DFT results

| crystal | system | theory | remark | harmonic wavenumber [cm^-1] |
|---|---|---|---|---|
| (101) surface of α-cristobalite SiO₂ with 4.9 Q³ silanols/nm² | gain peak (mostly the O-H stretch of hydrogen-bonded OH bonded to Si; the highest in wavenumber of 3 such) in the infrared difference spectrum (after less before, reacting groups only, field normal to the surface, 20 cm-1 line width) of the step O-H* + Si(nPr)(OMe)3 → O-Si(OMe)3* + C3H8, 1.6 nm² per periodic cell | r2SCAN+rVV10 | such values missed their lab check in r2SCAN+rVV10; the product may have lower forms | 3620 |